(101) surface of α-cristobalite SiO₂ with a single-silanol density of 4.9 nm⁻², C atom (in C8H11O2Si; bonded to H and 2 C; one of 5 alike) of the adsorbed product of the step O-H* + SiPh(OMe)3 → O-SiPh(OMe)2* + MeOH, surface concentration Γ = 0.61 nm⁻²
functional: PBEsol ΔSCF on r2SCAN+rVV10 geometries
remark: its lab check passed, but had no case like this; the product may have lower forms
binding energy Eb of the carbon 1s level with respect to the vacuum level of the surface without adsorbates (calibrated to one measured line): 290.44 eV

Mo(110) (clean surface), C atom (bonded to H, 2 C and Ru, and to Mo of the surface; C-C 1.42 to 1.51 Å, C-Ru 2.23 Å, C-surface Mo 2.19 Å) of intact adsorbed (benzene)(1,3-cyclohexadiene)ruthenium, surface concentration Γ = 0.89 nm⁻²
functional: PBEsol ΔSCF on r2SCAN+rVV10 geometries
remark: its lab check passed, but had no case like this; partly dissociated, with a bond stretched by over 18%
C 1s binding energy (referenced to the Fermi level, calibrated to one measured line): 284.95 eV

H-covered Ru(0001) (θ = 1 ML, fcc sites), C atom (in C4H9O; bonded to 2 H and 2 C; one of 2 alike) of reacted butanal (turned into C4H9O (with H from the slab, on Ru)), surface concentration Γ = 0.99 nm⁻²
functional: r2SCAN ΔSCF on r2SCAN+rVV10 geometries
remark: its lab check passed, but had no case like this; other products may be lower; the hole is probably overscreened in this small cell
C 1s binding energy (referenced to the Fermi level, calibrated to one measured line): 284.63 eV

OH-terminated m-HfO₂(1̄11) (terminal OH: 2.3 nm⁻², bridging OH: 2.3 nm⁻²), C atom (bonded to 3 H and Si; one of 3 alike) of intact adsorbed SiMe3(NMe2), surface concentration Γ = 0.76 nm⁻²
functional: HSE06 ΔSCF on r2SCAN+rVV10 geometries
remark: its lab check passed, but had no case like this
binding energy Eb of the carbon 1s level with respect to the vacuum level of the surface without adsorbates (calibrated to one measured line): 289.58 eV

amorphous Al₂O₃ with 7.2 OH groups/nm², C atom (in CH3Cl2Si; bonded to 3 H and Si) of reacted SiMeCl3 (split into CH3Cl2Si (on O) and Cl (with no bond to the surface)), surface concentration Γ = 0.90 nm⁻²
functional: r2SCAN ΔSCF on r2SCAN+rVV10 geometries
remark: its lab check passed, but had no case like this; one small patch, and a learned potential made the glass; the surface is metastable, as it has a lower form; other products may be lower
binding energy Eb of the carbon 1s level with respect to the vacuum level of the surface without adsorbates (calibrated to one measured line): 289.58 eV

bare Si(100), with buckled dimers (p(2×2)), C atom (bonded to 2 F, and to 2 Si of the surface) of intact adsorbed CF2, coverage 0.85 per nm²
functional: PBEsol ΔSCF on r2SCAN+rVV10 geometries
binding energy Eb of the carbon 1s level with respect to the vacuum level of the surface without adsorbates (calibrated to one measured line): 292.41 eV

Cu(111) (clean surface), C atom (bonded to 2 H, C and S) of intact adsorbed EtSH, surface concentration Γ = 1.14 nm⁻²
functional: r2SCAN ΔSCF on r2SCAN+rVV10 geometries
remark: its lab check passed, but had no case like this
C 1s binding energy (referenced to the Fermi level, calibrated to one measured line): 285.44 eV